Pt8SnGe in C2/m / r2SCAN / ⟨d⟩ from the Pt site to its 11 NNs 2.838 Å